First-principles data

[MACE-MPA-0 (machine-learned potential)] Cu3Ti (P6_3/mmc, hexagonal), point defect Zn_Cu, 1 in 18: substitution energy E_sub = -0.18 eV
[OFR2] TaSi2 (P3112), Rh substituting for Si, 1 in 18 (remark: doubtful: it includes the strain energy of another functional's geometry): substitution energy E_sub = 0.88 eV